{"compound": "CH3NH(ads) → CH3N(ads) + H(ads) on Si-terminated RhSi(011) (MnP type, axes b < a < c)", "method": "optB88-vdW//rev-vdW-DF2", "remark": "the same calculation in rev-vdW-DF2 missed its lab check", "Ea from the adsorbed reactant [eV]": 1.73}
{"compound": "amorphous indium gallium zinc oxide with an atomic ratio of In:Ga:Zn = 4:2:3", "system": "Ga atom (neighbours O at 1.80, 1.84 and 1.93 Å; H at 1.58 Å; nearest metal Zn at 2.95 Å; 1.58 Å from the defect) at an O vacancy holding one H (charge +1; as H on metal; the missing O was bonded to 1 In, 1 Ga and 2 Zn; nearest metals Ga at 1.7 Å, Zn at 2.1 Å, In at 2.5 Å, Zn at 2.8 Å and Zn at 3.5 Å)", "method": "r2SCAN ΔSCF", "remark": "not checked against measurements; a learned potential made the glass; without the cell's charged background, about 0.2 eV higher per unit of positive charge", "Ga 2p core-level shift (CLS) from the mean Ga binding energy in the pristine film [eV]": 0.39}
{"compound": "amorphous In-Ga-O with In:Ga = 1:1", "system": "O atom (neighbours Ga at 2.02 Å (which has 5 O), In at 2.17 Å (5 O), In at 2.19 Å (6 O), Ga at 2.27 Å (4 O); 2.37 Å from the defect) at an O vacancy (charge 0; the missing O was bonded to 3 In and 1 Ga; nearest metals Ga at 1.8 Å, In at 1.8 Å, In at 2.2 Å, In at 2.5 Å and Ga at 3.3 Å)", "method": "DFT (r2SCAN)", "remark": "not checked against measurements; a learned potential made the glass; with the core hole its sign may differ", "initial-state O 1s binding energy relative to the average for oxygen in the defect-free film [eV]": 0.39, "O 1s BE shift (initial state only, same atom, defective minus pristine) [eV]": 0.57}
{"compound": "a single Cu adatom at a close-packed step, with Sn in every second site of its edge, of Cu(100)", "method": "DFT-PBEsol", "remark": "the same calculation in r2SCAN+rVV10 missed its lab check on metal adatoms; the adatom is metastable, as it's lower once it enters or rearranges the surface; the added element's arrangement is assumed", "E_ads(step foot) relative to the gas-phase atom (negative = exothermic) [eV]": -3.784}
{"compound": "Pd", "space_group": "Fm-3m, No. 225", "system": "H at a vacancy trap site, H coordinated by 3 Pd, vacancy formation energy included, H referenced to gas-phase H2", "method": "r2SCAN+rVV10 on rescaled r2SCAN geometries", "remark": "not checked against measurements; run without spin, though r2SCAN would give the crystal moments", "energy of solution ΔE_sol (ZPE not included) [eV]": 0.97, "zero-point-corrected dissolution energy (zero-point term from r²SCAN) [eV]": 1.01}
{"compound": "pristine GaP(110)", "system": "reaction Si (adatom) + Ga (top layer) → Si (top layer) + Ga (adatom) (incorporation of an adatom), 1.25 nm² surface cell", "method": "r2SCAN+rVV10", "mean length of the Si atom's bonds to the host (as an adatom) [Å]": 2.41, "mean length of the Si atom's bonds to the host (in the top layer) [Å]": 2.36}
{"compound": "Si–Si bond cleavage by HF in water at the (100)-like SiF2-Si edge site of the H-terminated Si10 cage cluster", "system": "extra explicit waters: 3, etchant: 1 M, mechanism: associative", "method": "ωB97M-V/C-PCM//B3LYP-D4", "remark": "this method missed its lab check; B3LYP-D4 and ωB97M-V disagree, so the saddle may be misplaced", "maximum Gibbs energy rise from the reactants or any minimum to a later transition state at 25 °C [kJ mol⁻¹]": 73.7, "log10 of the pseudo-first-order Eyring rate constant per bond in s⁻¹ at 25 °C and 1 mol/L etchant": -0.1}
{"compound": "gas-phase dissociative electron attachment e⁻ + MoO2(NEt2) → MoO2⁻ + NEt2", "method": "ωB97M-V//ωB97X-D3(BJ)", "remark": "not checked against measurements", "Eth (thermochemical, 0 K) [eV]": 1.73}
{"compound": "reaction RhH(PF3)4(g) + 4 O3(g) → Rh(s) + 4 POF3(g) + 1/2 H2(g) + 4 O2(g)", "method": "RPBE//rev-vdW-DF2", "remark": "this method missed its lab check, putting depositions too far uphill", "electronic energy of reaction [eV]": -14.66, "free energy change of the reaction at 200 °C, 1 bar of each gas [eV]": -16.83, "free energy change of the reaction at 300 °C, 1 bar of each gas [eV]": -17.28, "free energy change of the reaction at 400 °C, 1 bar of each gas [eV]": -17.71}
{"compound": "oxygen vacancy near the SiO2/Si(110) interface", "system": "a-SiO2 side, 0.6 Å from interface 2, site with 2 Si nearest neighbors", "method": "hybrid DFT (HSE06)", "remark": "one site in one model; one charge is only metastable; not converged with the cell's size; this method missed its lab check; includes rebonding", "configuration coordinate displacement ΔQ for the +2/0 transition [amu^½ Å]": 15.1}
{"compound": "β-Si3N4(0001) (6.0 NH2/nm², 6.0 NH/nm²)", "system": "surface N atom (bonded to Si, and to Mo of the adsorbate; accepting an H bond from N; level with the adsorbate-free surface's top heavy atom) beside the adsorbed product of the step N-MoF5* + N2H4 → N-MoF4(NHNH2)* + HF (earlier: MoF6 binds at N-H and loses F as HF), surface coverage 0.67 nm⁻²", "method": "PBEsol ΔSCF on r2SCAN+rVV10 geometries", "remark": "its lab check passed, but had no case like this; the product may have lower forms", "N 1s core-electron binding energy (CEBE) from the adsorbate-free substrate's vacuum level on a scale anchored to one measured line [eV]": 400.82, "XPS chemical shift of N 1s from the substrate component [eV]": 0.27}
{"compound": "substitutional Re on the Mo site in freestanding 2H-MoS2 monolayer", "method": "hybrid DFT (HSE06)", "remark": "such values missed their lab check", "(0/-) defect level above the top of the valence band [eV]": 2.39, "(0/-) defect level below the bottom of the conduction band [eV]": -0.17, "charge-state transition energy E(0/-1) on the absolute vacuum scale [eV]": -3.98}